Computed values

Compound & Space group & Functional & r2SCAN Ziman electron-phonon resistivity at 77 K, SOC-corrected where applicable [μΩ cm] \\
\hline
Ti2ZrHfP2 & I4mm, no. 107 & the Boltzmann equation for a metal (r2SCAN, scaled by Ziman's formula, with PBEsol's spin-orbit correction) & 1.87 \\